CuAlHf2O6 (R3), at 8 GPa; r2SCAN (remark: doubtful: two programs disagree under PBEsol); unit-cell parameter c 13.35 Å